With r2SCAN-L, we obtain for orthorhombic Ca2Ni4Al3Ga (#21) (remark: doubtful: it includes the strain energy of another functional's geometry) a ΔE_mix vs. I4/mmm CaNi2Ga2 and I4/mmm CaNi2Al2 of 1.190 meV/atom.